Simulation summary

At the GGA-PBEsol level, LaRhGe (P4/nmm) shows a bulk modulus K of 73 GPa.

At the r2SCAN meta-GGA level, rhombohedral BiRhF6 (R-3) shows a bulk modulus K of 26 GPa.

According to HSE06 hybrid DFT, TaPd2 (I4/mmm) has a bulk modulus K of 227 GPa.

At the GGA-PBEsol level, LiAg2Al3Te6 (P31m) shows a bulk modulus K of 50 GPa.

At the MACE-MPA-0 (machine-learned potential) level, orthorhombic Sc2O2S (Immm) shows a bulk modulus K of 96 GPa.

At the GGA-PBEsol level, rhombohedral Ga3AlBAs5 (R3m) shows a bulk modulus K of 77 GPa.

According to PET-OMAD-S (machine-learned potential), VReSb4 (Cm) has a bulk modulus K of 107 GPa.

According to PET-OMat-S (machine-learned potential), monoclinic CuAgCdGeS2Te2 (C2) has a bulk modulus K of 48 GPa.

According to HSE12s, tetragonal TiCoAg (I4mm) has a bulk modulus K of 144 GPa.

According to MACE-MPA-0 (machine-learned potential), cubic ScHfIrPd (F-43m) has a bulk modulus K of 156 GPa.

At the GFN1-xTB (tight binding) level, Ti2N (Cmcm) (remark: doubtful: it relaxed to a cell whose proportions differ from the given one's by over 8%) shows a bulk modulus K of 195 GPa.

At the PET-OMat-S (machine-learned potential) level, cubic RbSrMgIn (F-43m) shows a bulk modulus K of 14 GPa.

At the HSE06 hybrid DFT level, orthorhombic MgScZn4 (Pmmm) shows a bulk modulus K of 68 GPa.

At the PET-OMAD-S (machine-learned potential) level, trigonal RbCaSbI6 (P312) shows a bulk modulus K of 9 GPa.

According to Stillinger-Weber (force field), trigonal HgZn5S5Se (P3m1) has a bulk modulus K of 82 GPa.

According to GGA-PBEsol, rhombohedral CdHg3ZnS5 (R3m) has a bulk modulus K of 63 GPa.

At the PET-OMAD-S+D3(BJ) (machine-learned potential) level, monoclinic CdZn4S2Te3 (Cm) shows a bulk modulus K of 60 GPa.

At the HSE06 hybrid DFT level, Sc3Cu2Zn (P4/mmm) shows a bulk modulus K of 84 GPa.

According to GGA-PBEsol, trigonal SrEuCu2As2 (P-3m1) has a bulk modulus K of 70 GPa.

At the GGA-PBEsol level, hexagonal Zr4RuAlN2 (P-6m2) shows a bulk modulus K of 175 GPa.

At the rVV10 level, trigonal Sn3WS6Se2 (P3m1) shows a bulk modulus K of 38 GPa.

According to GGA-PBEsol, trigonal Ga3AlP2Sb2 (P3m1) has a bulk modulus K of 64 GPa.

According to HSE06+D3(BJ), trigonal HfTiSe2Te2 (P3m1) has a bulk modulus K of 39 GPa.

At the PET-MAD-S 1.6 (machine-learned potential) level, SrMg3Ga (Cmcm) shows a bulk modulus K of 32 GPa.

According to GGA-PBEsol, monoclinic ZnAl2Se2S2 (P2) has a bulk modulus K of 52 GPa.

At the GGA-PBEsol level, trigonal CsLiCdO2 (P3m1) shows a bulk modulus K of 59 GPa.

At the GGA-PBEsol level, orthorhombic PbSn3Se2S2 (Cmmm) shows a bulk modulus K of 58 GPa.

At the GGA-PBEsol level, Ga2SnTe (I-42d) shows a bulk modulus K of 43 GPa.

At the PET-OMat-S (machine-learned potential) level, orthorhombic NbZr2TiN4 (Pmm2) shows a bulk modulus K of 250 GPa.

At the GGA-PBEsol level, monoclinic ScBiO4 (C2/c) shows a bulk modulus K of 131 GPa.

According to PET-OMAD-S (machine-learned potential), monoclinic HfPbGe2O8 (C2/m) has a bulk modulus K of 198 GPa.

At the r2SCAN meta-GGA level, hexagonal WFe5 (P-62m) shows a bulk modulus K of 315 GPa.